DFT results

Q: What does r²SCAN give for the Y-Ni-Ga compound Y3Ni2Ga2 (Pbcm, #57)?
A: The computed VBM–CBM gap is 0.00 eV.

Task: estimate the HSE result for Rb2Cu3MgF12 (R-3m).
Answer: computed VBM–CBM gap 0.00 eV

Q: What does HSE give for the sodium titanium vanadium selenide Na2TiV2Se6 (P-1, #2)?
A: The computed VBM–CBM gap is 0.67 eV.

Task: estimate the r²SCAN result for the Y-Au-Zn compound YAu8Zn2 (C2/m, #12).
Answer: computed VBM–CBM gap 0.00 eV

Q: What does r2SCAN+rVV10 give for IrBi3 (Im-3)?
A: The computed VBM–CBM gap is 0.00 eV.

Task: estimate the HSE result for the potassium sodium aluminum phosphide KNa2AlP2 (Ibam, #72).
Answer: computed VBM–CBM gap 1.81 eV

Q: What does HSE give for the francium palladium phosphide Fr2PdP (Amm2, #38)?
A: The computed VBM–CBM gap is 0.00 eV.

Q: What does r2SCAN+U give for the iron aluminum oxide FeAl2O4 (P1, #1)?
A: The computed VBM–CBM gap is 2.44 eV.